DFT results

single Cl-for-O substitution in an amorphous InGaZnO₄ model obtained by cooling at 270 K ps⁻¹, 3-fold O site, pre-defect distances 1.82/1.84 Å to Ga and 2.31 Å to In
functional: HISS
remark: a learned potential made the glass; not checked against measurements; one site in one model; may include the glass's own relaxation; includes a lasting rearrangement of the glass
(-/+) CTL below the CBM: 0.17 eV